DFT results

Q: What does r2SCAN+D3(BJ) give for Mo3 S7 Sn1 Te1 [P3m1] (+3% [1-100]/[0001] shear strain)?
A: The energy relative to the unstrained cell is 0.351 meV/atom and the shear stress is 0.251 GPa.

Task: estimate the MACE-MPA-0 (machine-learned potential) result for NiGe2 [Cmce] (+1% biaxial strain in the (010) plane).
Answer: energy relative to the unstrained cell 1.745 meV/atom and mean in-plane stress, positive in tension 1.786 GPa

Task: estimate the r²SCAN result for NbNi2Al8 [Immm] (+3% biaxial strain in the (100) plane).
Answer: energy relative to the unstrained cell 15.76 meV/atom and mean in-plane stress, positive in tension 5.457 GPa

Task: estimate the HSE result for yuanjiangite (AuSn) (biaxial ε_∥ = -2%, (0001) plane) (remark: doubtful).
Answer: energy relative to the unstrained cell 9.462 meV/atom

Task: estimate the PET-OMat-S (machine-learned potential) result for C3 N6 Y2 [C2/m] (under biaxial strain of +2.4% in the (001) plane, other dimensions fixed).
Answer: energy relative to the unstrained cell 8.046 meV/atom and mean in-plane stress, positive in tension 3.926 GPa

Q: What does GGA-PBEsol give for BaScAuTe3 [Cmcm] (-0.8% biaxial strain in the (001) plane)?
A: The energy relative to the unstrained cell is 1.176 meV/atom and the mean in-plane stress, positive in tension is -0.824 GPa.

Q: What does PET-MAD-S 1.6 (machine-learned potential) give for KBrCl6 [C2/m] (+1.5% shear strain between [100] and [010])?
A: The energy relative to the unstrained cell is 0.078 meV/atom and the shear stress is 0.048 GPa.

Task: estimate the SevenNet-0+D3(BJ) (machine-learned potential) result for C6H6N4O2 [P-1] (+2% biaxial strain in the (100) plane, other dimensions held).
Answer: energy relative to the unstrained cell 0.920 meV/atom and mean in-plane stress, positive in tension 0.756 GPa

Q: What does r²SCAN give for Cu1 Ga1 S1 Te1 [Cc] (biaxial ε_∥ = +2%, (001) plane)?
A: The energy relative to the unstrained cell is 4.486 meV/atom and the mean in-plane stress, positive in tension is 1.597 GPa.

Task: estimate the r²SCAN result for As1 La1 O4 [I4_1/amd] (biaxial ε_∥ = -2%, (001) plane) (remark: doubtful: two programs disagree under PBEsol).
Answer: energy relative to the unstrained cell 8.062 meV/atom

Q: What does r²SCAN give for La1 O6 Pt1 Sb1 [P312] (biaxial ε_∥ = -0.8%, (10-10) plane)?
A: The energy relative to the unstrained cell is 1.244 meV/atom and the mean in-plane stress, positive in tension is -1.568 GPa.

Q: What does PET-OMat-S (machine-learned potential) give for BaSrTi2O6 [P4/mmm] (-0.8% biaxial strain in the (001) plane)?
A: The energy relative to the unstrained cell is 1.691 meV/atom and the mean in-plane stress, positive in tension is -2.719 GPa.

Task: estimate the PET-OMAD-S (machine-learned potential) result for Ba4 Hf3 O10 [I4/mmm] (-3% [001] uniaxial strain, lateral dimensions fixed).
Answer: energy relative to the unstrained cell 11.59 meV/atom and uniaxial stress, positive in tension -8.599 GPa

Q: What does LAK give for Ca1 H2 [Fm-3m] (biaxial ε_∥ = -1%, (001) plane)?
A: The energy relative to the unstrained cell is 0.686 meV/atom and the mean in-plane stress, positive in tension is -1.088 GPa.

Task: estimate the SevenNet-0 (machine-learned potential) result for ordered Cd0.4Zn0.6Se [I-4m2] (biaxial ε_∥ = +1.2%, (001) plane).
Answer: energy relative to the unstrained cell 1.141 meV/atom and mean in-plane stress, positive in tension 0.587 GPa

Q: What does GGA-PBEsol give for ordered LaAs0.5Sb0.375P0.125 [I4/mmm] (ε_[001] = +4.5%, uniaxial)?
A: The energy relative to the unstrained cell is 24.02 meV/atom and the uniaxial stress, positive in tension is 5.290 GPa.